Simulation summary

r2SCAN gives Ni on the Pd site ($\mathrm{Ni_{Pd}}$) (12-fold site) in tetragonal AgPd$_5$Si [P4/mmm, no. 123] (on 1 of 20 sublattice sites) a lattice constant a of 3.952 Å, a lattice constant c of 6.836 Å, a mean distance from the doped site to its 12 nearest neighbours of 2.787 Å and a change in volume per atom of -0.912 %. optB88-vdW predicts that monoclinic ReTl$_2$Cl$_2$Br$_4$(0 0 1) surface [C2/m, no. 12] (d$_{slab}$ = 17.7 Å) (remark: not the ground state) has an ionization potential of 5.5 eV.